Calculated properties

RPBE//rev-vdW-DF2 run on dissociation of adsorbed cyclo[C(CH(CH2)(CH3))CHCHC(CH3)CHCH] into cyclo[C(C(CH2)(CH3))CHCHC(CH3)CHCH]* and H* on Ru(10-15) finished: energy barrier for the surface reaction from the adsorbed initial state = 0.65 eV